crystal  case  functional  remark  result
clean AlAs(110) surface  reaction Sn (adatom) + Al (top layer) → Sn (top layer) + Al (adatom) (incorporation of an adatom), A$_{cell}$ = 1.36 nm²  RPBE//r2SCAN+rVV10  not checked against measurements  ΔE$_{inc}$, negative for favorable incorporation 0.32 eV
clean AlAs(110) surface  reaction Be (adatom) + Al (top layer) → Be (top layer) + Al (adatom) (incorporation of an adatom), A$_{cell}$ = 1.36 nm²  RPBE//r2SCAN+rVV10  not checked against measurements  ΔE$_{inc}$, negative for favorable incorporation -0.94 eV
clean Si(001)-2×1, with its top layer of As  reaction N (adatom) + As (top layer) → N (top layer) + As (adatom) (incorporation of an adatom), 2.36 nm² cell  r2SCAN+rVV10  not checked against measurements  reaction energy for incorporation (negative = exothermic) -1.09 eV
clean GaAs(110) surface  reaction Mg (adatom) + Ga (top layer) → Mg (top layer) + Ga (adatom) (incorporation of an adatom), in-plane supercell area 1.35 nm²  RPBE//r2SCAN+rVV10  not checked against measurements  reaction energy for incorporation (negative = exothermic) -0.35 eV